1. HfTi2NbN4 (space group P3m1), neutral Hf vacancy, 32-atom cell: GGA-PBE mean outward shift of the defect site's first shell of neighbours 0.057 Å, largest shift of a host atom 0.062 Å
2. 2H-CrSe₂, neutral vacant selenium site (VSe), biaxially strained by +1% in the (0001) plane, cell of 24 atoms: rev-vdW-DF2 (remark: doubtful) mean outward shift of the defect site's first shell of neighbours 0.167 Å, largest shift of a host atom 0.245 Å
3. Ga₆N₅P (space group P3m1, no. 156), neutral vacant gallium site (VGa) (site 6 of 6), calculated in a cell of 36 atoms: r²SCAN mean outward shift of the defect site's first shell of neighbours 0.288 Å, largest shift of a host atom 0.297 Å
4. cubic antiperovskite Na₃OCl, neutral vacant chlorine site (VCl), calculated in a cell of 40 atoms: r²SCAN mean outward shift of the defect site's first shell of neighbours 0.038 Å, largest shift of a host atom 0.038 Å
5. MoVS₄ (space group P6̄m2, no. 187), neutral vacant vanadium site (Va_{V}), calculated in a cell of 24 atoms: PBE+D3(BJ) mean outward shift of the defect site's first shell of neighbours 0.074 Å, largest shift of a host atom 0.088 Å
6. Be₄NiSi (space group F4̄3m, no. 216), neutral vacant nickel site (VNi), calculated in a cell of 24 atoms: GGA-PBEsol mean outward shift of the defect site's first shell of neighbours 0.003 Å, largest shift of a host atom 0.023 Å
7. CsRbSnCl₆ (space group F4̄3m, no. 216), neutral antisite cesium on the rubidium sublattice (CsRb), calculated in a cell of 36 atoms: GGA-PBEsol mean outward shift of the defect site's first shell of neighbours 0.032 Å, largest shift of a host atom 0.034 Å
8. ZrWN2 (space group P-6m2), neutral N vacancy (next to 3 W and 2 Zr), 32-atom cell: GGA-PBEsol mean outward shift of the defect site's first shell of neighbours 0.057 Å, largest shift of a host atom 0.138 Å
9. KNiPS₄ (space group P4₂/mnm, no. 136), neutral vacant potassium site (VK), calculated in a cell of 28 atoms: r²SCAN mean outward shift of the defect site's first shell of neighbours -0.002 Å, largest shift of a host atom 0.031 Å
10. TiCoPd₃Si₁₀ (space group Cm, no. 8), neutral antisite palladium on the silicon sublattice (PdSi) (site 9 of 10), calculated in a cell of 45 atoms: GGA-PBE mean outward shift of the defect site's first shell of neighbours 0.062 Å, largest shift of a host atom 0.259 Å
11. zinc-blende AlAs, neutral antisite aluminum on the arsenic sublattice (AlAs), calculated in a cell of 32 atoms: GGA-PBE mean outward shift of the defect site's first shell of neighbours 0.096 Å, largest shift of a host atom 0.096 Å
12. HfTa₂NbC₄ (space group P2/m, no. 10), neutral vacant tantalum site (VTa) (site 2 of 2), calculated in a cell of 32 atoms: GGA-PBEsol mean outward shift of the defect site's first shell of neighbours 0.041 Å, largest shift of a host atom 0.085 Å
13. ScCu2N2Cl (space group P-6m2), neutral N vacancy, 24-atom cell: GGA-PBEsol mean outward shift of the defect site's first shell of neighbours 0.235 Å, largest shift of a host atom 0.873 Å
14. HfSiC₂ (space group P6₃mc, no. 186), neutral vacant hafnium site (VHf), calculated in a cell of 32 atoms: GGA-PBEsol mean outward shift of the defect site's first shell of neighbours 0.048 Å, largest shift of a host atom 0.148 Å
15. Li₂TaNbO₆ (space group R3, no. 146), neutral vacant niobium site (VNb), calculated in a cell of 40 atoms: GGA-PBEsol mean outward shift of the defect site's first shell of neighbours 0.276 Å, largest shift of a host atom 0.667 Å
16. TiMoSi₂ (space group Pmn2₁, no. 31), neutral antisite molybdenum on the titanium sublattice (MoTi), calculated in a cell of 32 atoms: GGA-PBE mean outward shift of the defect site's first shell of neighbours -0.011 Å, largest shift of a host atom 0.048 Å
17. ZrAlB4 (space group Pmmm), neutral Zr-on-Al antisite, 24-atom cell: GGA-PBE mean outward shift of the defect site's first shell of neighbours 0.027 Å, largest shift of a host atom 0.034 Å
18. YSc₂In₂N₅ (space group C2/m, no. 12), neutral antisite indium on the scandium sublattice (InSc), calculated in a cell of 30 atoms: GGA-PBEsol mean outward shift of the defect site's first shell of neighbours 0.057 Å, largest shift of a host atom 0.073 Å
19. HfZr2TiO8 (space group I-4), neutral Zr vacancy (4-fold site), 24-atom cell: GGA-PBE mean outward shift of the defect site's first shell of neighbours 0.309 Å, largest shift of a host atom 0.393 Å
20. Ta₂NbCN₂ (space group P1, no. 1), neutral vacant tantalum site (VTa) (3-fold site), calculated in a cell of 36 atoms: GGA-PBE mean outward shift of the defect site's first shell of neighbours 0.137 Å, largest shift of a host atom 0.194 Å
21. SnSiGe₂ (space group P1, no. 1), neutral vacant silicon site (VSi) (site 2 of 3), calculated in a cell of 24 atoms: LDA mean outward shift of the defect site's first shell of neighbours -0.538 Å, largest shift of a host atom 2.135 Å
22. CuPt-type InGaAs₂, neutral vacant indium site (VIn), calculated in a cell of 28 atoms: GGA-PBEsol mean outward shift of the defect site's first shell of neighbours -0.425 Å, largest shift of a host atom 0.508 Å
23. Ga₃As₂Sb (space group P3m1, no. 156), neutral vacant gallium site (VGa) (site 2 of 6), calculated in a cell of 36 atoms: GGA-PBE mean outward shift of the defect site's first shell of neighbours -0.377 Å, largest shift of a host atom 0.415 Å
24. In₂Ga₅As₇ (space group P1, no. 1), neutral antisite arsenic on the gallium sublattice (AsGa) (site 3 of 5), calculated in a cell of 28 atoms: GGA-PBE mean outward shift of the defect site's first shell of neighbours 0.106 Å, largest shift of a host atom 0.132 Å